According to r²SCAN+rVV10, BaAgAsSe3 (space group C2/m) has an energy offset between the first and second valence bands of 0.55 eV. According to r2SCAN meta-GGA, SrScPO (space group Pmc21) has an energy offset between the first and second valence bands of 0.16 eV. At the r2SCAN meta-GGA level, Ag3BeF5 (space group I4/mcm) shows an energy offset between the first and second valence bands of 0.00 eV. At the r2SCAN meta-GGA level, CuSbOS (space group P4/nmm) shows an energy offset between the first and second valence bands of 0.69 eV. At the r²SCAN+rVV10 level, FrKAt2 (space group R-3m) shows an energy offset between the first and second valence bands of 0.00 eV. At the r²SCAN+rVV10 level, Rb7O2BrCl2 (space group Imm2) shows an energy offset between the first and second valence bands of 0.01 eV. According to r²SCAN+rVV10, C18H32CdN6O6S2 (space group P-1) has an energy offset between the first and second valence bands of 0.01 eV. According to r²SCAN+rVV10, C10H12O14Y2 (space group P-1) has an energy offset between the first and second valence bands of 0.13 eV.